First-principles data

With r²SCAN+rVV10, we obtain for KCuH2 (space group I4/mcm) a magnetic moment per atom of 0.00 μB/atom. With r²SCAN+rVV10, we obtain for AgI (space group Cmcm) a mass density of 6.85 g/cm3 and a cohesive energy of 2.57 eV atom⁻¹. Measurements on AgI (iodargyrite, P63mc) find a density of 5.683 g/cm³ (X-ray). Measurements on AgI (phase not stated) find a cohesive energy of 109 kcal/mol.